compound & space group & theory & computed band gap [eV] \\
\hline
Ge$_{3}$Hf$_{2}$SiN$_{8}$ & #5 & HSE06@PBE & 4.35 \\
V$_{2}$CB & #123 & DFT (LDA) & 0.00 \\